Computed values

We ran DFT (PBEsol) on ferroelectric orthorhombic hafnium oxide and found that its lowest optical phonon at the zone centre (negative if imaginary) is 120.0 cm⁻¹, its mean electronic relative permittivity is 5.133 and its long-wavelength refractive index (mean over directions) is 2.266. As measured, HfO2 (phase not stated) has an electronic permittivity of 4 (refractive index squared) and a refractive index of 1.95 (infrared). We ran DFT (PBEsol) on Ag$_{2}$ZnSiO$_{4}$ (space group #121) and found that its electron effective mass is 0.27 electron masses.